{"compound": "CGe₃Si₆Sn₂", "space_group": "#8", "method": "RPBE", "remark": "doubtful: it includes the strain energy of another functional's geometry", "excess enthalpy over a mechanical mixture of Cm Si₃Ge₂Sn and Cm Si₃C₂Sn [meV per atom]": 55.98}
{"compound": "C₂GeSi₂Sn", "space_group": "#156", "method": "MACE-MPA-0 (machine-learned potential)", "VRH shear modulus G [GPa]": 46.90, "modulus of elasticity (Hill average) [GPa]": 123.0, "elastic constant C11 [GPa]": 153.6, "elastic constant C12 [GPa]": 68.65, "elastic constant C13 [GPa]": 80.66, "elastic constant C33 [GPa]": 236.4}
{"compound": "Si₂TaTi", "space_group": "#71", "system": "point defect Hf(Ti), 1 in every 8 substituted", "method": "LDA", "remark": "doubtful: it includes the strain energy of another functional's geometry", "substitutional energy [eV]": 0.29}
{"compound": "As₂Sb₂Se₃Te₃", "space_group": "#8", "method": "PBE+D3(BJ)", "mean interlayer distance [Å]": 5.983}
{"compound": "zinc-blende GaAs", "space_group": "F-43m", "experiment": "bulk modulus 75.5 GPa (300 K, adiabatic)", "method": "CHGNet 0.3.0 (machine-learned potential)", "B_0 [GPa]": 14}
{"compound": "1T-titanium(IV) selenide", "system": "point defect Liᵢ⁰, 27-atom simulation cell", "method": "PBE+D3(BJ)", "density of states within about 0.4 eV of the Fermi energy [states/eV per atom]": 0.350}
{"compound": "B20 CoSi", "space_group": "P213", "system": "neutral Co vacancy, 32-atom cell, Co-rich", "method": "PBE", "formation energy [eV]": 1.45}
{"compound": "Y3BiO4S2", "space_group": "Amm2", "method": "TPSS", "remark": "doubtful", "hole effective mass (harmonic mean over directions) [m_e]": 1.374}
{"compound": "AlCu₂GaO₄", "space_group": "#164", "system": "point defect Cu(Ga)⁰, 32-atom supercell at -1.2% (0001) epitaxial strain", "method": "PBEsol", "average outward movement of the atoms coordinating the defect site [Å]": 0.027, "maximum host-atom displacement [Å]": 0.034}
{"compound": "BiSbSTe2", "space_group": "R3m", "method": "HSE06", "calculated band gap [eV]": 0.81}
{"compound": "BAs", "space_group": "P63/mmc", "system": "sheet, 1 layer", "method": "vdW-DF-cx", "ionization potential [eV]": 5.01}
{"compound": "In2SbAs", "space_group": "P-4m2", "method": "PBE", "cell volume per atom [Å³/atom]": 33.0}